Simulation summary

Crystal, Symmetry, Method, Electron effective mass [m_e]
Sn4Si3Ge3, Cm, DFT-HSE06, 0.14
orthorhombic Zn₂Hg₂SSeTe₂, No. 42, DFT-HSE06, 0.07